According to r2SCAN on r2SCAN+rVV10 geometries, an O atom (in C6H5CoO; bonded to C, and to 3 Ti of the surface) of the adsorbed product of the step CoCp(CO)2 → Co(C5H5)(CO)* + CO* on clean (0001) surface of titanium (adsorption density 0.84 nm⁻²) (remark: the product may have lower forms) has a Bader charge on O in the ground state of -1.25 e, a QTAIM charge of O in the presence of the core hole, including the hole's charge of -0.79 e and a ΔN_Bader of the adsorbate (core-hole state minus ground state, overestimates charge transfer) of 0.70. At the HSE06 on r2SCAN geometries level, an In atom (bonded to 5 O; 3.89 Å from the defect) at interstitial H (charge -1; as a hydroxyl; nearest metals In at 2.4 Å, In at 2.5 Å, In at 2.7 Å, In at 2.9 Å and Ga at 3.2 Å) in amorphous In-Ga-Zn-O (In:Ga:Zn = 10:1:1) (remark: such values missed their lab check, which had only other elements; a learned potential made the glass; it may ionize in a larger cell; metals trap two of the electrons, and in HSE06 such forms are almost never as stable as charge +1; includes a lasting rearrangement of the glass) shows a ¹¹⁵In C_Q of 355 MHz. According to HSE06, a Ga dangling bond (backed by three N) with added OH near the interface of SiO2 on the polar faces of GaN (0.7 Å into the GaN from interface 1, the Ga face, (0001), of GaN against SiO2) (remark: one site in one model; its depth differs with its charge; this method missed its lab check) has an isotropic hyperfine coupling constant A_iso of the 17O nucleus with the most spin density, charge state +1 of -83.6 MHz. At the r2SCAN level, Cl diffusion along the coincidence interface between Rh (111) and the (0001) face of β-Si3N4 (25:3 heterointerface supercell, azimuthal angle 30°, misfit strain of 2% and 2% accommodated in Si3N4) (remark: this method missed its lab check; an idealized interface) shows an Arrhenius activation energy for diffusion along [-101], including any point-defect formation term of 3.22 eV, an Arrhenius activation energy for diffusion along [1-21], including any point-defect formation term of 3.22 eV, an activation energy difference relative to bulk diffusion, along the easiest direction of 0.49 eV and a segregation-corrected activation energy difference, Qgb + E_seg − Q_bulk (easiest direction) of -1.96 eV. At the PBEsol on HSE06 geometries level, the N_O-V_In associate in monoclinic indium gallium zinc oxide in P2/m, monoclinic (Ga and Zn ordered in rows, charge +1, spin 1/2, on the In site with 6 O at a mean 2.19 Å and the O site with 1 Ga and 3 In at a mean 2.15 Å, about C1 symmetry, nucleus: N with 2 O at 1.37 to 1.38 Å, part of the defect and with the most spin) shows a ¹⁴N Fermi contact hyperfine constant of 27.7 MHz, a ¹⁴N anisotropic hyperfine constant b (A∥ = a + 2b) of 38.4 MHz, a ¹⁴N nuclear quadrupole coupling constant of 4.96 MHz and a ∫(ρ↑ − ρ↓) dV over the atom's Voronoi cell of 0.646 electrons. According to r2SCAN with HSE06 band edges, the point defect Be_Y in rhombohedral yttrium oxide fluoride in R-3m, rhombohedral (remark: such peaks were too low in GaN; this method missed its lab check on levels) has a free-to-bound emission peak (radiative electron capture, initial q = 0) of 3.72 eV. At the r2SCAN+rVV10 level, HfO2 in the tetragonal P42/nmc phase with S at an anion-site fraction of 3.12% (fully relaxed Hf32O62S2 supercell) (remark: this method missed its lab check; the tetragonal cell is distorted, and is tetragonal only on average) shows a mean static dielectric constant at fixed strain of 28.5, a lowest principal static κ at fixed strain of 23.2, an intermediate principal static dielectric constant at constant strain of 28.9 and an ε_max^S (static, largest principal value) of 33.6. At the r2SCAN+rVV10 with spin–orbit coupling level, Zr substituting for B in free-standing single-layer h-BN (remark: the electrons may not be bound; such values missed their lab check) shows a charge-state transition level (0/−1) referenced to the VBM of 4.83 eV and a (0/-1) charge transition level relative to the vacuum level of -1.21 eV. At the r2SCAN level, Er on Ga's site in GaAl3P4 in P-43m (an ordered alloy) shows an Er–P nearest-neighbour bond length for charge 0 of 2.63 Å and an off-centre displacement of the Er atom at charge 0 of 0.02 Å. According to r2SCAN with semicore states, an O atom (bonded to 1 Ga and 3 Zn at 1.85 to 2.06 Å) in amorphous In-Ga-Zn-O (In:Ga:Zn = 1:3:6) (undefected host, quenched structure no. 8) (remark: such values missed their lab check; a learned potential made the glass) has a C_Q (e²qQ/h) of ¹⁷O of -3.85 MHz. At the PBEsol ΔSCF on r2SCAN geometries level, F on O's site next to Zr on La's site in hexagonal La2O3 in P-3m1 (charge +2, on the O site with 6 La at 2.73 Å, atom: F with 5 La at 2.65 to 2.89 Å, 6 O at 2.96 to 3.18 Å and 1 Zr at 3.19 Å, part of the defect) (remark: such values missed their lab check, which had only other elements) shows a F 1s core-level binding energy shift relative to substitutional F on the O site in charge state +1 of -0.11 eV. At the r2SCAN+rVV10 level, a C atom (in CO; bonded to O, and to 3 Cu of the surface) of the adsorbed product of the step CoCp(CO)2 → Co(C5H5)(CO)* + CO* on clean (111) surface of copper (adsorption density 1.14 nm⁻²) (remark: not fully relaxed in its magnetic state; the product may have lower forms) shows a bond length d(C-O) of 1.17 Å, a minimum adsorbate–substrate bond length d(C–Cu) of 2.01 Å, a longest C–Cu(surf) bond length of 2.04 Å and a z − z(top heavy atom of the adsorbate-free surface) of 1.5 Å. At the PBEsol ΔSCF on HSE06 geometries level, a C atom (bonded to 3 Si at 1.77 to 1.78 Å; 2.1 Å from the defect's centre; 5.7 Å into the 4H-SiC from the interface at the C face (000-1) of 4H-SiC) (the higher in binding energy of 2 such) at a Si vacancy (charge -3; spin moment 1 μB; 6.4 Å into the 4H-SiC from the interface at the C face (000-1) of 4H-SiC) in a stack of SiO2 on 4H-SiC(0001) and (000-1) (remark: atoms' shifts narrowly missed their lab check; one small model of the interface; the mean of any spin-split line) shows a C 1s core-level shift relative to the same atom in the defect-free structure of -2.83 eV. At the r2SCAN ΔSCF on r2SCAN+rVV10 geometries level, an N atom (in C9H17N2Zr; bonded to 2 C and Zr, and to Zn of the surface; one of 2 alike) of the adsorbed product of the step O-H* + ZrCp(NMe2)3 → O-Zr(C5H5)(NMe2)2* + HNMe2 on hydroxylated wurtzite ZnO(0001), with 5.6 bridging OH per nm² (coverage 0.92 per nm²) (remark: its lab check passed, but had no case like this; the slab has an unscreened polarization field; the slab's own field lowers the top's lines by roughly 0.2 eV against the substrate's; the product may have lower forms) shows a BE(N 1s) relative to E_vac of the surface prior to adsorption (single-line experimental calibration) of 400.95 eV. According to r2SCAN on HSE06 geometries, the In_Ga-Mn_Ga associate in hexagonal gallium(III) nitride (charge -1, spin 5/2, about Cs symmetry, nucleus: Ga with 4 N at 1.90 to 1.97 Å, 3.17 Å from the atom with the most spin) (remark: the isotropic part lacks core polarization; in a test radical the isotropic part was over 25% off the all-electron value) has an A_iso(⁶⁹Ga) of 9.59 MHz and a dipolar hyperfine coupling T(⁶⁹Ga) (A∥ = A_iso + 2T) of 0.62 MHz. At the r2SCAN level, an O atom (bonded to 1 In and 2 Ga; 2.69 Å from the defect) (the higher in shift of 2 such) at an O vacancy holding one H (charge +1; as H on metal; the missing O was bonded to 3 Ga; nearest metals Ga at 1.9 Å, Ga at 2.3 Å, Ga at 2.7 Å, Ga at 2.9 Å and Ga at 2.9 Å) in a-InGaO (In:Ga = 1:2) (remark: not checked against measurements; a learned potential made the glass; without the cell's charged background, about 0.2 eV higher per unit of positive charge; with the core hole its sign may differ) shows an O 1s BE shift (initial state only) vs. mean O BE of the defect-free film of -0.04 eV and an initial-state O 1s core-level binding energy shift relative to the same atom in the defect-free structure of -0.12 eV. At the HSE06//r2SCAN+rVV10 level, a slab of AlN(0001) passivated with OH on ¾ of its uppermost Al atoms and H2O on the remaining ¼, at an added HF coverage of 8.0 per nm² (1.00 nm² surface cell) (remark: a rebuilt layer, which a real surface needn't reach; the polar slab has an unscreened field; the starting surface has a lower form) shows a vacuum-level shift ΔE_vac from the unmodified surface, with the slab-interior potential as reference of 0.28 eV. According to r2SCAN+rVV10 with spin–orbit coupling, freestanding 2H-WS2 (monolayer, 2% biaxial tensile strain) with one adsorbed Au atom (remark: such values missed their lab check) has a charge-state transition level (+1/0) referenced to the VBM of 0.14 eV, a charge-state transition level (+1/0) under the CBM of 1.29 eV, a (+1/0) charge transition level relative to the vacuum level of -5.66 eV, a charge-state transition level (0/−1) referenced to the VBM of 1.74 eV, a charge-state transition level (0/−1) under the CBM of -0.31 eV and a (0/-1) charge transition level relative to the vacuum level of -4.05 eV. At the r2SCAN on HSE06 geometries level, C on Si's site next to Zr on Si's site in alpha-quartz SiO2 in P3221 (charge +1, spin 1/2, about C1 symmetry, nucleus: C with 3 O at 1.25 to 1.30 Å, part of the defect, 2.61 Å from the atom with the most spin) shows a ∫(ρ↑ − ρ↓) dV over the atom's Voronoi cell of 0.001 electrons. According to r2SCAN, the point defect Ir_Si in zircon (ZrSiO4) (remark: this charge state isn't settled) has a Bader charge on Ir for defect charge state q = -1 of 1.33 e and a Bader charge on Ir for defect charge state q = -3 of 0.62 e. According to r2SCAN ΔSCF on HSE06 geometries, an O atom (bonded to 2 Al at 1.71 to 2.11 Å and 1 Ga at 1.88 Å; 1.4 Å from the defect's centre; 0.8 Å into the amorphous Al2O3 from the interface) at an O vacancy (charge 0; at the interface) in a stack of Al2O3 on In0.5Ga0.5As(001) with cation termination (remark: atoms' shifts narrowly missed their lab check; one small model of the interface; the alloy is an ordered stand-in; includes a wider rearrangement of the stack; its carriers may lie in a trap of the stack's own; atoms move off their sites) has an O 1s core-level shift relative to the same atom in the defect-free structure of 0.11 eV. At the HSE06 + transition-state theory with r2SCAN prefactors level, interstitial H in amorphous In-Zn oxide (In:Zn = 2:1) (168-atom sample no. 1) (remark: a learned potential made the glass; the activation energy is too high, to judge by measurements) shows an Arrhenius pre-exponential of the diffusivity as log10(D0 in cm²/s), q = +1, T = 100–400 °C of -0.9. At the r2SCAN level, an O vacancy with added 2 H near the interface of amorphous Al2O3 on ZnO(11-20) (ZnO side of interface 1, d = 0.5 Å) (remark: one site in one model; a metastable level in HSE06; the same calculation in HSE06 missed its lab check) shows a (+1/0) charge transition level above the VBM of ZnO of 0.12 eV. At the r2SCAN+rVV10 level, Y substituting for Mo adjacent to V_Se in free-standing monolayer 2H-MoSe2 (remark: such values missed their lab check) shows a charge-state transition level (−1/−2) referenced to the VBM of 1.64 eV, a charge-state transition level (−1/−2) under the CBM of -0.07 eV and a (-1/-2) charge transition level relative to the vacuum level of -3.94 eV.